First-principles data

| crystal | space group | system | observed | functional | calculated E_g [eV] |
|---|---|---|---|---|---|
| Hf8Mo | I4/mmm | on the lattice of Ta8Mo | - | DFT (LDA) | 0.00 |
| Se | No. 67 | under an applied pressure of 6 GPa | Se (gray, helical chains, P3121) at ambient pressure: band gap 1.84 eV | HSE06+D3(BJ) | 0.00 |
| AuNi2IO6 | No. 146 | at the lattice parameters of AgNi2IO6 | - | vdW-DF2 | 0.00 |
| Nb2O5 | No. 51 | - | Nb2O5 (phase not stated): band gap 3.4 eV (approximate) | mTASK | 2.36 |